Simulation summary

Formula & Space group & Functional & Remark & Highest-frequency Γ mode without LO–TO splitting [1/cm] \\
\hline
trigonal Mn$_2$TeSe & P3m1 & MACE-MPA-0 (machine-learned potential) & without LO-TO splitting & 212 \\
cubic InBSeF$_4$ & F$\bar{4}$3m & SevenNet-l3i5 (machine-learned potential) & without LO-TO splitting & 984 \\
orthorhombic Hg$_3$CdMgS$_5$ & Imm2 & DFT (PBEsol) & without LO-TO splitting & 343 \\
tetragonal NiCoFe$_2$ & P4/mmm & EAM (force field) & without LO-TO splitting & 297 \\